[HSE06 ΔSCF on r2SCAN geometries] InGaZnO4 (P2/m), Zn vacancy neighboring Al substituting for Ga, Ga and Zn ordered in rows, charge -2, atom: Ga with 5 O at 1.87 to 2.02 Å, 3.1 Å from the defect (remark: such values missed their lab check, which had only other elements): Ga 2p binding energy shift with respect to the pristine bulk = -0.93 eV